Computed values

PBEsol gives the (100) facet of tetragonal HfPd2Cu (No. 139) (7.9 Å film) an E_surf of 2.25 J/m².
SCAN+rVV10 gives the (110) facet of tetragonal GeTe2 (No. 122) (20.5 Å film) (remark: doubtful: it includes the strain energy of another functional's geometry) an E_surf of 0.45 J/m².